Computed values

PBEsol gives hexagonal iridium monoboride in P63/mmc, no. 194 a density of states within about 0.2 eV of the Fermi energy of 0.146 states/eV per atom.
HSE06 gives rhombohedral Si4GeSn3 in R3m, no. 160 (+1% biaxial strain parallel to (0001)) a strain energy of 2.007 meV per atom and an average in-plane stress (σxx + σyy)/2 (tensile > 0) of 1.327 GPa.
LDA gives hexagonal Sc4InC2S in P-6m2, no. 187 a formation energy of -1.03 eV atom⁻¹.
r²SCAN gives tetragonal V4PdZn in P4/mmm, no. 123 (using the V4NiZn cell parameters) a min. optical phonon freq. at Γ (imag. as negative) of 74.74 cm^-1.
GAM gives Ta3TiC2 in P-3m1 a formation energy of -0.28 eV atom⁻¹.
r²SCAN predicts that rhombohedral zinc metasilicate in R3c, no. 161 has an electron band mass of 0.34 m_0.
rSCAN gives monoclinic BaSrBi2O2Se3 in Cm, no. 8 (remark: doubtful) an electron band mass of 0.34 m_0.
PBEsol+DMFT gives tetragonal FeMn4 in I4/m, no. 87 (remark: not the ground state) a largest local d moment surviving at long times in the paramagnet of 0.573 μ_B, a max. d-shell μ_inst of 2.101 μ_B and a quasiparticle mass renormalization of 1.741.
r2SCANh gives MgZn5Te6 in P3m1 a computed lowest direct band-gap energy E_dir of 2.379 eV.
r2SCAN+D3(BJ) predicts that trigonal TiAs2O6H2 in P-3, no. 147 has a hole conductivity effective mass (directional harmonic mean) of 1.129 m_0, a Voigt–Reuss–Hill shear modulus of 32.63 GPa, an E_VRH of 74.78 GPa, a second-order elastic constant C11 of 113.5 GPa and a second-order elastic constant C12 of -4.81 GPa.
WC predicts that monoclinic WMo5 in C2/m, no. 12 has a density of states within about 0.2 eV of the Fermi energy of 0.596 states/eV per atom.
PBEsol predicts that tetragonal TiNiCuSi2 in I-4m2, no. 119 (using the ZrNiCuSi2 cell parameters) has a density of states within about 0.2 eV of the Fermi energy of 0.383 states/eV per atom.
EAM (force field) predicts that β-tungsten (uniaxial strain ∥ [110]: +0.5%) has a strain energy of 0.243 meV per atom and a uniaxial stress σ (positive in tension) of 1.063 GPa.
optB88-vdW gives hexagonal tantalum diarsenide in P6422, no. 181 a formation energy of 0.01 eV atom⁻¹.
LDA predicts that tetragonal BaMnSn in P4/nmm, no. 129 has a net spin moment of 0.00 Bohr magnetons per atom.
PET-MAD-S 1.6+D3(BJ) (machine-learned potential) gives triclinic As2OSeS in P1, no. 1 (-1.6% biaxial strain parallel to (010)) a strain energy of 1.296 meV per atom and an average in-plane stress (σxx + σyy)/2 (tensile > 0) of -0.617 GPa.